First-principles data

[r2SCAN+rVV10] BiAl₃Te₆ [P3̄1c]: volume per atom = 43.3 Å^3/atom
[r2SCAN meta-GGA] AlMo₃N₅ [P1̄]: volume per atom = 10.2 Å^3/atom
[r2SCAN+U] ZnNi3O4 [P4/mmm]: volume per atom = 9.3 Å^3/atom
[r2SCAN+rVV10] Mn₄CN [I4̄m2]: volume per atom = 11.4 Å^3/atom
[r2SCAN meta-GGA] Lu₃InC [Pm3̄m]: volume per atom = 21.5 Å^3/atom
[r2SCANh] BeV₄O₉ [P4/n]: volume per atom = 11.1 Å^3/atom
[r2SCAN+rVV10] Sc2SbTe5 [C2/m]: volume per atom = 31.4 Å^3/atom
[r2SCAN+rVV10] Sn2Ge2Sb5 [P-3m1]: volume per atom = 28.2 Å^3/atom
[r2SCAN+rVV10] Nb2Te3 [C2/m]: volume per atom = 24.8 Å^3/atom
[r2SCAN meta-GGA] Sr₂NbN₃ [C2/c], spin-unpolarized: volume per atom = 17.7 Å^3/atom
[r2SCAN+U+rVV10] Sn2VO5 [P-1]: volume per atom = 13.2 Å^3/atom
[r2SCAN meta-GGA] Sc3Fe3BeSi2 [P-62m]: volume per atom = 15.2 Å^3/atom
[SCAN] Sr3As2 [R-3c]: volume per atom = 36.8 Å^3/atom
[DFT (PBEsol)] WOsIr [I4₁/amd]: volume per atom = 14.5 Å^3/atom
[r2SCAN meta-GGA] SrCaSc₂O₅ [P2₁/m]: volume per atom = 13.0 Å^3/atom
[r2SCAN meta-GGA] YAl₃O₆ [C2/c], spin-unpolarized: volume per atom = 10.7 Å^3/atom
[r2SCAN meta-GGA] Ag₂Ir₂O₅ [C2/m]: volume per atom = 14.9 Å^3/atom
[r2SCAN meta-GGA] ZrTaN₃ [R3̄]: volume per atom = 12.2 Å^3/atom
[r2SCAN meta-GGA] niobium monofluoride (NbF) [P1̄]: volume per atom = 14.9 Å^3/atom
[HSE06 hybrid DFT] defect chalcopyrite zinc selenogallate [I4̄]: volume per atom = 24.5 Å^3/atom
[LAK] Cs2RbK6P3 [P-3m1]: volume per atom = 37.4 Å^3/atom
[r2SCAN+rVV10] Y₄FeAs₄O [R3̄m]: volume per atom = 19.5 Å^3/atom
[r2SCAN+rVV10] Sn₃SbAs [R3̄m]: volume per atom = 27.0 Å^3/atom
[r2SCAN meta-GGA] SrZnGa2S5 [P1]: volume per atom = 23.4 Å^3/atom